First-principles data

ordered Sr0.5Ca0.5SnO3 (R3); DFT-HSE06; magnetic moment per atom 0.00 Bohr magnetons per atom
intermetallic BaMn2Bi2 (P-3m1); DFT-r2SCAN; theoretical Eg 0.45 eV
Pr2ScRhO6 (P21/c); r²SCAN, of the electrons alone, at long wavelengths; real part of the refractive index 2.335; birefringence δ 0.045
As3PPdSb3 (Pm-3m); DFT (LDA); mean atomic volume 20.8 A^3/atom
Br2HNNa6 (Fm-3m); DFT-r2SCAN; mean atomic volume 21.4 A^3/atom
lanthanum copper tin hydride LaCuSnH (P-3m1); DFT-r2SCAN; magnetic moment per atom 0.00 Bohr magnetons per atom
Cl6Li2Se (P1); time-dependent LDA; main peak position of the TDDFT energy-loss function 21.0 eV
cesium tantalum oxide CsTaO3 (R3m); DFT-r2SCAN; D_calc 8.15 g/cm3; cohesive energy of the solid 6.08 eV atom⁻¹
barium chromium selenide BaCrSe2 (Pmmn); DFT-r2SCAN; theoretical Eg 0.00 eV
lithium neodymium titanium oxide LiNdTi2O6 (Pmc21); DFT-r2SCAN; ε(0) 35.5 [measured: Li0.5Nd0.5TiO3 (alloy, perovskite): static permittivity = 75.4 (ceramic, microwave frequency (GHz), over 98% dense, network analyser)]
Ba7Ho2Ti7O24 (R3); DFT-r2SCAN; high-frequency dielectric constant ε∞ 4.94; frequency of the lowest Γ-point optical mode -60 1/cm; top of the phonon spectrum at Γ with the LO–TO correction applied 809 1/cm
Rb2LiInI6 (Fm-3m); r²SCAN+rVV10; hole effective mass in the heaviest direction 1.12 m0; VB1–VB2 splitting at the VBM 0.00 eV; minimum interband spacing to the next-higher band over near-edge electron states 3.29 eV; minimum energy spacing between the highest and second-highest valence bands near the band edge 0.00 eV; absolute CBM offset between spin channels 0.00 eV; energy separation between the VBM and the opposite-spin valence band edge 0.00 eV